- reaction H2* → 2 H* on Al/Ni-terminated NiAl(110) precovered with 8.5 O per nm², A = 0.94 nm²: harmonic transition-state theory on rev-vdW-DF2 (remark: this method missed its lab check on clean surfaces' barriers) log10 of the forward rate constant in s⁻¹ at 200 °C 6.9, log10 of the forward rate constant in s⁻¹ at 300 °C 7.5, log10 of the forward rate constant in s⁻¹ at 400 °C 8.0, log10(k<sub>rev</sub>/s⁻¹) at 300 °C, per site at unit coverages 11.9, log10 γ (reaction probability per gas-phase collision with the surface, no blocking by the layer, 300 °C) -4.6